Formula	Space group	Case	Theory	Result
hexagonal Pt2Si3	P63/mmc	substitutional Fe impurity at the Si site (6-fold site), x_Fe = 4.17%	rMS-RPBEl	density of states within about 0.4 eV of the Fermi level 0.279 states/eV per atom; spin polarisation near the Fermi level 1.03 %; net spin moment of the cell 3.284 μB; largest spin moment on one atom 3.143 μB
(11-20) hexagonal Ti3AsSe3 surface	P63/m	9.8 Å thick layer	r2SCAN+SOC	density of states within about 0.2 eV of the Fermi level 0.538 states/eV per atom
tetragonal Ca2Pt4SnSi3	P-4m2	-	DFT-r2SCAN	lattice constant a 4.281 Å; lattice constant c 10.13 Å
Ag4Al7	P1	neutral Al-on-Ag antisite (site 3 of 4), 33-atom cell	DFT-PBEsol	density of states within about 0.4 eV of the Fermi level 0.313 states/eV per atom